r2SCAN meta-GGA predicts that InAs:Sc (F-43m, N_Sc = 5.6×10²⁰ cm⁻³, 3.12% of In sites) (ordered neutral dopants, r2SCAN+rVV10 lattice parameters of the pristine host, spin-orbit coupling neglected) (remark: not checked against measurements) has a mean energy Ed − Ev of the Sc-derived d level within the conduction band of 2.01 eV, an offset from the valence band maximum to the low-energy edge of the scandium d resonance in the conduction band of 1.73 eV, a maximum energy of the Sc d band within the conduction band (VBM = 0) of 2.58 eV, an occupied fraction of the conduction-band scandium d level of 0.0 % and a Sc character of the Sc d level in the conduction band of 45 %.